First-principles data

Within HSE06 hybrid DFT, Mg on the Hf sublattice in amorphous HfO2/amorphous SiO2 between TiN(001) electrodes with 1.7 excess O per square nanometre (2.5 Å from the electrode's outer plane at interface 1 (with the amorphous HfO2), at a site bonded to 1 N + 6 O, 8.6×10¹³ per cm²) (remark: one site in one model) is found to have a number of electrons transferred from the defect to the electrode (Bader) of -0.90 and a Bader charge of the Mg atom of 1.75 e.
Within LAK, N on O's site in a stack of monoclinic HfO2(010) between TiN(001) electrodes with 3.7 more O per nm² (4.3 Å from the electrode's outer plane at interface 1, in the monoclinic HfO2, at a site bonded to 3 Hf, 9.4×10¹³ per cm²) (remark: one site in one model; another charge is nearly as low) is found to have a number of electrons transferred from the defect to the electrode (Bader) of -0.37 and a Bader charge of the N atom of -1.79 e.
interstitial F in a stack of amorphous HfO2 between Ru(0001) electrodes (7.4 Å from the electrode's outer plane at interface 1, in the amorphous HfO2, 10.5×10¹³ per cm²) was studied in LAK (remark: one site in one model; includes another atom's leaving its site), where its number of electrons transferred from the defect to the electrode (Bader) equals -0.61 and its Bader charge of the F atom equals -0.81 e.